crystal; space group; case; functional; remark; result
WPtAg; #129; +1.2% biaxial strain in the (001) plane; PET-OMat-S (machine-learned potential); -; "elastic strain energy 4.412 meV/atom; mean in-plane stress (negative in compression) 3.513 GPa"
strontium zinc oxide (SrZnO2); #166; +2% biaxial strain in the (10-10) plane, other dimensions held; r²SCAN+D4; -; "elastic strain energy 8.640 meV/atom; mean in-plane stress (negative in compression) 3.569 GPa"
zinc-blende gallium nitride; #216; +2.25% uniaxial strain along [111], other dimensions held; GFN1-xTB (tight binding); -; "elastic strain energy 3.754 meV/atom; uniaxial stress σ (positive in tension) 4.035 GPa"
KCuO; #139; +3% biaxial strain in the (001) plane; SOGGA; -; "elastic strain energy 7.363 meV/atom; mean in-plane stress (negative in compression) 2.032 GPa"
MgZn3Se3Te; #156; -0.5% biaxial strain in the (11-20) plane; PET-OMAD-S (machine-learned potential); -; "elastic strain energy 0.353 meV/atom; mean in-plane stress (negative in compression) -0.453 GPa"
tetragonal strontium carbide; -; +1% biaxial strain in the (100) plane; LDA; -; "elastic strain energy 1.399 meV/atom; mean in-plane stress (negative in compression) 1.508 GPa"
K2CaH3F; #71; +1% biaxial strain in the (001) plane, other dimensions held; PBEsol; -; "elastic strain energy 0.658 meV/atom; mean in-plane stress (negative in compression) 0.722 GPa"
LaIn2BiTe4; P2/m; +2.4% biaxial strain in the (001) plane; SevenNet-l3i5 (machine-learned potential); -; "elastic strain energy 3.937 meV/atom; mean in-plane stress (negative in compression) 0.690 GPa"
tetragonal hafnia; -; +1.2% biaxial strain in the (100) plane; revTPSS; -; "elastic strain energy 2.678 meV/atom; mean in-plane stress (negative in compression) 3.452 GPa"
In2Ga2SSe3; Pm; -3% biaxial strain in the (001) plane; r²SCAN+D3(BJ); -; "elastic strain energy 16.17 meV/atom; mean in-plane stress (negative in compression) -3.462 GPa"
ScIn2N3; #164; -1.5% biaxial strain in the (0001) plane; SevenNet-0 (machine-learned potential); -; "elastic strain energy 5.997 meV/atom; mean in-plane stress (negative in compression) -5.180 GPa"
SnCd4Se5; #82; +1% biaxial strain in the (001) plane; r2SCAN; -; "elastic strain energy 0.591 meV/atom; mean in-plane stress (negative in compression) 0.304 GPa"
TaAsO5; #129; -3.6% uniaxial strain along [110], other dimensions held; r2SCAN; -; "elastic strain energy 12.66 meV/atom; uniaxial stress σ (positive in tension) -8.928 GPa"
CdZn3Hg2S5Se; Cm; +1.2% biaxial strain in the (001) plane; PET-MAD-S 1.6+D3(BJ) (machine-learned potential); -; "elastic strain energy 2.216 meV/atom; mean in-plane stress (negative in compression) 1.288 GPa"
AlRhF6; R-3; +1.5% uniaxial strain along [1-100]; r2SCAN; -; "elastic strain energy 0.548 meV/atom; uniaxial stress σ (positive in tension) 1.039 GPa"
alpha-arsenic selenide; -; +2.25% biaxial strain in the (010) plane; r²SCAN+D3(BJ); -; "elastic strain energy 5.868 meV/atom; mean in-plane stress (negative in compression) 1.522 GPa"
B3N2P; #119; +0.75% biaxial strain in the (110) plane; PET-MAD-S 1.6 (machine-learned potential); -; "elastic strain energy 1.706 meV/atom; mean in-plane stress (negative in compression) 4.677 GPa"
CaMn2P2; P-3m1; +1.5% uniaxial strain along [0001]; TPSS; doubtful; "elastic strain energy 1.607 meV/atom; uniaxial stress σ (positive in tension) 2.187 GPa"
CdMgSTe; Pmm2; -2.25% biaxial strain in the (100) plane, other dimensions held; TM; -; "elastic strain energy 10.74 meV/atom; mean in-plane stress (negative in compression) -2.660 GPa"
delafossite YCuO2; #166; -2% biaxial strain in the (11-20) plane; r²SCAN+SOC; -; "elastic strain energy 10.34 meV/atom; mean in-plane stress (negative in compression) -5.476 GPa"
CrB-type yttrium monosilicide; #63; +1.5% biaxial strain in the (100) plane; MACE-MPA-0 (machine-learned potential); -; "elastic strain energy 4.691 meV/atom; mean in-plane stress (negative in compression) 2.265 GPa"
CaMgPH; #166; +2% biaxial strain in the (11-20) plane; r2SCAN; -; "elastic strain energy 4.861 meV/atom; mean in-plane stress (negative in compression) 2.035 GPa"
zinc-blende cadmium selenide; -; +1.5% uniaxial strain along [111]; Stillinger-Weber (force field); -; "elastic strain energy 1.693 meV/atom; uniaxial stress σ (positive in tension) 1.309 GPa"
AlB2N3; #119; +0.5% biaxial strain in the (001) plane; SOGGA; -; "elastic strain energy 0.618 meV/atom; mean in-plane stress (negative in compression) 3.012 GPa"
Ba4PI4Br; C2/m; +1.6% biaxial strain in the (100) plane, other dimensions held; PBEsol; -; "elastic strain energy 2.826 meV/atom; mean in-plane stress (negative in compression) 0.602 GPa"
rhombohedral graphite (carbon); #166; +3.38% shear strain between [1-100] and [11-20]; optB88-vdW; -; "elastic strain energy 13.80 meV/atom; shear stress σ_s 14.93 GPa"
LiNbO3-type MgTiO3; R3c; +2% biaxial strain in the (10-10) plane; optPBE-vdW; -; "elastic strain energy 6.749 meV/atom; mean in-plane stress (negative in compression) 5.256 GPa"
In2GaTeSe2; P3m1; +1.6% uniaxial strain along [11-20], other dimensions held; PET-OMAD-S+D3(BJ) (machine-learned potential); -; "elastic strain energy 1.369 meV/atom; uniaxial stress σ (positive in tension) 1.025 GPa"
Zn5S2SeTe2; #160; +1.5% uniaxial strain along [1-100], other dimensions held; r2SCAN; -; "elastic strain energy 1.650 meV/atom; uniaxial stress σ (positive in tension) 1.467 GPa"
strontium carbonate (SrCO3); #160; +1.5% uniaxial strain along [0001], other dimensions held; PBEsol; -; "elastic strain energy 0.296 meV/atom; uniaxial stress σ (positive in tension) 0.785 GPa"
SiGe; R-3m; +1% biaxial strain in the (11-20) plane; WC; -; "elastic strain energy 2.392 meV/atom; mean in-plane stress (negative in compression) 1.741 GPa"
L21 TiCu2Al; -; -0.8% biaxial strain in the (001) plane; EAM (force field); -; "elastic strain energy -0.361 meV/atom; mean in-plane stress (negative in compression) 0.527 GPa"